| Compound | Case | Method | Remark | Result |
|---|---|---|---|---|
| the reaction Al(C2H5)Cl* → Al(C2H5)* + Cl* on Al/Ir-terminated IrAl(110) | - | optB88-vdW//rev-vdW-DF2 | the same calculation in rev-vdW-DF2 missed its lab check | E_TS − E_IS, with the adsorbed reactant as initial state 0.23 eV |
| HF₂⁻-induced splitting of TiF₃-OTi(OH)₃ (TiO₂ model cluster) at its Ti–O bond under aqueous conditions | 1 M etchant, 3 more waters treated explicitly, bond from the metal to the incoming group forms first | ωB97M-V/SMD//B3LYP-D4 | this method missed its lab check; includes the metal's uptake of water; the metal may hold too few waters; forms with a further bridge, which can be much lower, were left out | electronic energy of the third intermediate relative to the separated reactants (with the bond whole and a new group other than water on the metal) -151.0 kJ/mol; electronic energy of TS4 (Ti–O bond cleavage) relative to the separated reactants -112.4 kJ/mol; E_el(product complex) − E_el(separated reactants) -153.0 kJ/mol |